crystal; system; theory; remark; result
SiO2 (amorphous, F coverage 4.1 nm⁻²); etch step (*O)2SiF2 + HF(g) + HF(g) → (*O)SiF3 + *OH + HF(g) (HF breaking the Si-O back bond, with a second HF as the proton's relay), Si center, neighbors before reaction F (1.56 Å), F (1.58 Å), O (1.60 Å) and O (1.61 Å), scission of the 1.61 Å bond, 1.45 nm² cell; r²SCAN+rVV10; "one patch of a glass that a learned potential made; one site of one small amorphous model; the surface is metastable, as it has a lower form"; "change in zero-point energy from the separated reactants to the transition state 0.07 eV; change in zero-point energy from isolated reactants to isolated products 0.09 eV"
non-crystalline SiBCN with 8 atom % H (represented by Si28B24N54C8H10); reaction Si-N + H2O → Si-OH + H-N of one molecule with one Si-N bond, for one typical 1.71 Å bond joining the target Si (neighbors: 3 N, 1 C) to the leaving N (neighbors: 1 H, 2 Si, angles to this bond 114° and 128°); r²SCAN+rVV10; "the glass is a bond-switching model; this glass's gap and easiest reactions may be those of defects; the attacked bond doesn't fully break"; "ZPE of the transition state minus that of the free gas and the empty glass 0.01 eV; ΔE_ZPE for the reaction (starting from the free gas and the empty glass) 0.14 eV"